Computed values

gaseous MoOS2, name: oxodisulfidomolybdenum by ωB97X-D3(BJ) -> harm. freq. (mode 1/6, ascending) 174 cm-1, harm. freq. (mode 2/6, ascending) 217 cm-1, harm. freq. (mode 3/6, ascending) 287 cm-1, harm. freq. (mode 4/6, ascending) 579 cm-1, harm. freq. (mode 5/6, ascending) 596 cm-1, harm. freq. (mode 6/6, ascending) 1047 cm-1
fluorite-type CoSi2 (Fm-3m), Au migration by the vacancy mechanism, path: the lowest for long-range travel, on Co's site, paired with a vacancy of Co by DFT-PBEsol (remark: not checked against measurements) -> minimum eigenvalue of ΔP_ij = P_ij(saddle) − ⟨P_ij(ground state)⟩, averaged over orientations, P being the elastic dipole tensor (positive for expansion) 2.0 eV, intermediate principal value of the saddle-point elastic dipole tensor relative to the orientation-averaged ground state (positive = expansive) 4.7 eV, ΔP_max, largest principal elastic dipole of the transition state after subtracting the orientation-averaged ground-state dipole (positive for dilatation of the crystal) 9.0 eV